Simulation summary

rhombohedral KNbS3 [R-3]
functional: mTASK
remark: doubtful
hole effective mass (harmonic mean over directions): 0.791 m_0

In2Se5 [I4/m]
functional: r2SCAN meta-GGA
hole effective mass (harmonic mean over directions): 0.699 m_0
G_VRH: 17.19 GPa
E_Hill: 41.12 GPa
elastic stiffness constant C11: 48.14 GPa
elastic stiffness constant C12: -2.92 GPa

monoclinic Pb2Cd2SeSTe2 [Pm]
functional: N12
remark: doubtful: the gap is so narrow that the bands may be inverted
hole effective mass (harmonic mean over directions): 0.580 m_0

orthorhombic Ta3Mn3Ir3Al2Tl [Imm2]
functional: r²SCAN+rVV10
hole effective mass (harmonic mean over directions): 0.391 m_0
formation energy referenced to the F-43m phases of TaMnIrAl and TaMnIrTl: 7.152 meV/atom

trigonal SrAg2Te2 [P-3m1]
functional: DFT-LDA
hole effective mass (harmonic mean over directions): 0.173 m_0

orthorhombic Cd4ZnS3Se2 [Imm2]
functional: DFT-LDA
hole effective mass (harmonic mean over directions): 0.549 m_0

tetragonal CsAgH2I4 [I422]
functional: HSE06 hybrid DFT
remark: doubtful
hole effective mass (harmonic mean over directions): 0.658 m_0

monoclinic KNaH4N2 [Pm]
functional: r2SCAN meta-GGA
remark: doubtful
hole effective mass (harmonic mean over directions): 1.529 m_0